Compound & Space group & Case & Method & Remark & Result \\
\hline
CBTSe & No. 40 & substitutional Pb on the Sn site, on 1 of 4 sublattice sites & HSE06 hybrid DFT & - & computed highest occupied to lowest unoccupied eigenvalue gap 1.229 eV \\
BaSr2Mg3O6 & C2 & - & HSE06 hybrid DFT & - & volume 15.8 Å^3/atom \\
CrAu$_8$ & No. 139 & - & r2SCAN meta-GGA & - & near-Fermi-level density of states (DOS, window half-width ≈ 0.2 eV) 0.299 states/eV per atom; spin polarization around the Fermi energy -11.45 %; highest spin moment of any atom 3.983 μB \\
Co$_5$RuNi$_6$Cu$_3$ & No. 157 & - & HSE06 hybrid DFT & - & computed band gap 0.00 eV \\
(001) HT-TiPtGe surface & No. 62 & 15.0 Å thick film & DFT (PBEsol) & - & near-Fermi-level density of states (DOS, window half-width ≈ 0.2 eV) 0.597 states/eV per atom \\
Zr2PdSi2 & Immm & (100) surface, 7.6 Å film & DFT (PBEsol) & - & near-Fermi-level density of states (DOS, window half-width ≈ 0.2 eV) 0.812 states/eV per atom \\
H$_8$CdCuO$_4$Cl$_4$ & No. 2 & substitutional F on the Cl site (2-fold site), on 1 of 12 sublattice sites & DD-RSH-CAM & doubtful & computed largest energy gap near the Fermi level 6.533 eV \\
SrSn$_3$ & No. 166 & - & DFT (PBEsol) & - & near-Fermi-level density of states (DOS, window half-width ≈ 0.4 eV) 0.472 states/eV per atom \\
Ti$_3$Bi & No. 223 & substitutional Mg on the Bi site, on 1 of 8 sublattice sites & DFT (PBEsol) & - & near-Fermi-level density of states (DOS, window half-width ≈ 0.4 eV) 1.522 states/eV per atom \\
chalcopyrite CdSnAs2 & I-42d & O substituting for As, 6.25% O & HSE06 hybrid DFT & - & computed highest occupied to lowest unoccupied eigenvalue gap 0.000 eV \\
(010) tin monoxide surface & No. 19 & 5.4 Å thick film & r2SCAN+D3(BJ)-ATM & - & specific surface energy 0.43 J/m² \\
Mn6Co5Ni & Immm & (001) surface, 6.0 Å film & r2SCAN meta-GGA & - & net spin moment 2.71 Bohr magnetons per atom \\